Computed values

We ran r2SCAN+rVV10 on SrCa2Ni3 (space group C2/m) (remark: the magnetic order is undecided) and found that its net magnetization is 0.07 μ_B/atom. When Na5TaWS8 (space group P-4) is calculated with DFT (r2SCAN), the net magnetization is 0.00 μ_B/atom. We ran DFT (r2SCAN) on RuBe2H6 (space group R-3) and found that its net magnetization is 0.00 μ_B/atom. We ran r2SCAN+rVV10 on CsHf2Zr2N5 (space group R-3m) and found that its net magnetization is 0.00 μ_B/atom. We ran DFT (r2SCAN) on Pd20Sb7 (space group R-3) and found that its net magnetization is 0.00 μ_B/atom. We ran DFT (r2SCAN) on MgAlSiN3 (space group Cc) and found that its net magnetization is 0.00 μ_B/atom. We ran DFT (r2SCAN) on YV6S8 (space group P2/m) and found that its net magnetization is 0.00 μ_B/atom. When Fe3GeSi3 (space group Pmma) is calculated with DFT (r2SCAN), the net magnetization is 0.00 μ_B/atom. We ran DFT (r2SCAN) on Li2SrCu2N2 (space group P4/mbm) and found that its net magnetization is 0.00 μ_B/atom. We ran r2SCAN+rVV10 on SrCa2Sn2O7 (space group Cmc21) and found that its net magnetization is 0.00 μ_B/atom. When YPt2Ga (space group P63/mmc) is calculated with DFT (r2SCAN), the net magnetization is 0.00 μ_B/atom. We ran DFT (r2SCAN) on Co2FeAl (space group Fm-3m) and found that its net magnetization is 1.25 μ_B/atom. In experiments on it, the saturation moment per atom is 1.38 μB (at 4.2 or 5 K).